Calculated properties

formula, case, method, remark, Arrhenius E_des for intact molecular desorption at 250 °C [eV], log10(k_des/s⁻¹) for molecular desorption at 150 °C, log10(k_des/s⁻¹) for molecular desorption at 250 °C, log10(k_des/s⁻¹) for molecular desorption at 350 °C, log10(k_des/s⁻¹) for molecular desorption at 450 °C
methylated a-SiO2 (SiOCH model) with 2.8 Si-CH3 and 1.4 OH per nm², "dichlorodimethylsilane adsorbed, 1.45 nm² cell", transition-state theory on ωB97M-V//r2SCAN+rVV10, not checked against measurements; one patch of a glass that a learned potential made; the slab may have a lower form, 0.53, 10.1, 11.3, 12.1, 12.6